DFT results

the sodium samarium uranium sulfide NaSm2US6 in R3 was studied in r²SCAN+rVV10 (remark: 4f levels left out), where its formation energy per atom including spin-orbit coupling equals -1.952 eV per atom.
Within DFT (r2SCAN), intermetallic SrAu2Ga2Sn in P-3m1 is found to have an abs(CQ) for Au of 200 MHz and a highest NQR transition frequency for Au of 100 MHz.
Cl on O's site in Li3NbO4 in P2/c (site 4g at 0.26 0.14 0.02, in the growth that favours it most) was studied in r²SCAN with HSE06 band edges (remark: further charges may be stable), where its formation energy with the Fermi level at midgap equals 0.61 eV.
Within r²SCAN + SOC, TiFeNiSn in F-43m is found to have a mL(Fe) with spins along the c direction of 0.034 μB and an iron orbital moment m_orb for S ∥ a of 0.036 μB.
intermetallic Ca2Pd2Au in Immm was studied in DFT (r2SCAN), where its principal EFG component Vzz at the Au site equals 26.9 ×10²¹ V/m², its EFG asymmetry (Au) equals 0.79, its abs(CQ) for Au equals 356 MHz and its highest NQR transition frequency for Au equals 196 MHz.
Within r²SCAN with HSE06 band edges, Hf-site Nb (Nb_Hf) in GeHf3O8 in P-43m is found to have a (0/1-) CTL below the CBM of 0.95 eV.
Si on V's site in scheelite-type YVO4 in I41/a (in the growth that favours it most) was studied in r²SCAN with HSE06 band edges (remark: further charges may be stable), where its formation energy with the Fermi level at midgap equals 0.66 eV.
the cubic PbTe(100)/orthorhombic Rb2S3(110) heterointerface was studied in r²SCAN+rVV10 with HSE06 band edges (remark: this method missed its lab check), where its conduction band step from Rb2S3 to PbTe equals -1.80 eV.
Within r²SCAN + SOC, intermetallic Sc4MnRh5 in P4/mmm is found to have a magnetic anisotropy energy density of -0.24 MJ/m³ and a magnetic anisotropy ΔE of -0.24 meV per magnetic atom.
W on Nb's site in Ba2InNbO6 in Fm-3m was studied in r²SCAN with HSE06 band edges, where its zero-phonon line for hole capture in charge state 0 equals 4.14 eV.
Mg on Cu's site in delafossite YCuO2 in R-3m was studied in r²SCAN with HSE06 band edges (remark: further charges may be stable), where its (1-/3-) CTL above the VBM equals 3.59 eV and its (1-/3-) CTL below the CBM equals 0.33 eV.
The 197Au Mössbauer spectrum of La6Pt5Au in C2/m was studied in DFT (r2SCAN), where its quadrupole splitting ΔEQ of Au equals 0.13 mm/s, its principal EFG component Vzz at the Au site equals 1.14 ×10²¹ V/m² and its EFG asymmetry (Au) equals 0.82.